Nd₃BiO₆ (space group R-3) by r2SCAN → density 7.10 g/cm³, energy above competing phases 58 meV/atom
ScHf3N2 (space group P-3m1) by revTPSS → density 10.90 g/cm³, states at Fermi level 0.81 per eV per atom
Sr₃Pd₄Sb₄ (space group Immm) by r2SCAN → density 7.44 g/cm³, energy above competing phases 44 meV/atom, cohesive energy 3.79 eV/atom, states at Fermi level 0.45 per eV per atom
HfTa₂N₄ (space group Cmcm) by r2SCAN → density 12.77 g/cm³, energy above competing phases 56 meV/atom, cohesive energy 7.35 eV/atom, states at Fermi level 0.35 per eV per atom
ordered Sc₂Te₂.₅Se₀.₅ (space group C2/m) by r²SCAN+rVV10 → density 5.23 g/cm³, energy above competing phases 90 meV/atom, cohesive energy 4.65 eV/atom, states at Fermi level 0.17 per eV per atom
6H-perovskite Ba₃ZrIr₂O₉ by r2SCAN → density 8.19 g/cm³, energy above competing phases -33 meV/atom, cohesive energy 5.89 eV/atom, states at Fermi level 0.05 per eV per atom
magnesium pyrosulfate (space group P-1) by r2SCAN → density 2.48 g/cm³, energy above competing phases -73 meV/atom, cohesive energy 4.51 eV/atom
ErGaF₆ (space group Fm-3m) by r²SCAN+rVV10 → density 4.50 g/cm³, energy above competing phases 80 meV/atom